Calculated properties

We ran PBEsol on HSE06 geometries on Zn on Ga's site in beta-Ga2O3 in C2/m (charge +1, spin 1, on the Ga site with 4 O at a mean 1.84 Å, about Cs symmetry, nucleus: Ga with 4 O at 1.82 to 1.87 Å, 3.23 Å from the atom with the most spin) (remark: the isotropic part lacks core polarization) and found that its Fermi contact term for ⁶⁹Ga is -29.5 MHz and its anisotropic part (A∥ − a_iso)/2 of the ⁶⁹Ga hyperfine interaction is 0.68 MHz. When an interstitial Ti atom in hexagonal gallium nitride (charge +3, spin 1/2, about Cs symmetry, nucleus: Ga with 4 N at 1.93 to 2.10 Å, 6.31 Å from the atom with the most spin) is calculated with DD-PBE0 on HSE06 geometries (remark: rough, as it's sensitive to the k-mesh; the isotropic part lacks core polarization), the Fermi contact term for ⁶⁹Ga is 5.31 MHz and the anisotropic part (A∥ − a_iso)/2 of the ⁶⁹Ga hyperfine interaction is 0.49 MHz.